Simulation summary

With PBE+D3(BJ), we obtain for In$_4$SbBi$_3$ (space group P4mm) an energy relative to the Pmma order with 25% unlike pairs of 0.221 meV/atom.